r²SCAN+rVV10 gives RuY<sub>2</sub>Te<sub>2</sub> (space group P-3m1) a heat of formation of -0.6 eV/atom.